crystal; space group; case; functional; remark; result
Sr2FeOsO6; Fm-3m; -1.5% (111) biaxial strain; PET-OMat-S (machine-learned potential); -; "energy relative to the unstrained cell 4.775 meV/atom; mean in-plane stress, positive in tension -4.150 GPa"
PtSeTe; P3m1; +2.4% uniaxial strain along [11-20], other dimensions held; MACE-MPA-0 (machine-learned potential); doubtful: it relaxed to a cell whose proportions differ from the given one's by over 8%; "energy relative to the unstrained cell 6.082 meV/atom; uniaxial stress, positive in tension 3.334 GPa"
enargite Cu3AsS4; -; +0.8% (001) biaxial strain; r²SCAN; -; "energy relative to the unstrained cell 1.028 meV/atom; mean in-plane stress, positive in tension 1.301 GPa"
MgMnOSe; Pm; -1% (010) biaxial strain; PET-OMat-S (machine-learned potential); -; "energy relative to the unstrained cell -19.41 meV/atom; mean in-plane stress, positive in tension -4.312 GPa"
ordered Sc0.8Al0.2N; R-3m; +1% (0001) biaxial strain; MACE-MPA-0+D3(BJ) (machine-learned potential); -; "energy relative to the unstrained cell 3.506 meV/atom; mean in-plane stress, positive in tension 5.159 GPa"
CsCl-type MgLa; -; -3% biaxial (001) strain at constant perpendicular cell length; PET-OMAD-S (machine-learned potential); -; "energy relative to the unstrained cell 11.79 meV/atom; mean in-plane stress, positive in tension -2.200 GPa"
ordered Ba0.5Sr0.25Ca0.25TiO3; I4/mmm; -1% (110) biaxial strain; PET-OMAD-S (machine-learned potential); -; "energy relative to the unstrained cell 2.673 meV/atom; mean in-plane stress, positive in tension -3.639 GPa"
VW; Cmmm; -1.5% (001) biaxial strain; CHGNet 0.3.0 (machine-learned potential); -; "energy relative to the unstrained cell 6.094 meV/atom; mean in-plane stress, positive in tension -4.695 GPa"